Crystal, Space group, Case, Method, EA [eV]
ZnSc2Se4 spinel, -, "(1 1 0)-oriented surface, terminated by a half-occupied layer of ScSe2 over ZnScSe2, from the bulk band edges", r²SCAN, 5.42
ZrAuIn intermetallic, "F-43m, no. 216", "(3 1 1)-oriented surface, terminated by In over Zr, from the bulk band edges", r²SCAN, 3.81